First-principles data

Compound	System	Theory	Remark	Lowest optical phonon frequency at Γ [cm-1]
solid Al2(NHtBu)2(NMe2)4	molecular crystal, space group P21/c, 2 formula units per primitive cell	rev-vdW-DF2	-	22
solid Ba(C5Me5)2(C4H13N3) (C4H13N3 has SMILES NCCNCCN)	molecular crystal, space group C2/c, 4 formula units per primitive cell, an ordered model of a disordered crystal	rev-vdW-DF2	-	12
solid Ga2(C7H10F6NO2)2(Me)4 (C7H10F6NO2 has SMILES COCCNCC([O-])(C(F)(F)F)C(F)(F)F)	molecular crystal, space group P21/c, 2 formula units per primitive cell, hypothetical packing copied from the In analogue	rev-vdW-DF2	the molecule's bonds changed as the crystal relaxed, so its structure may be wrong	20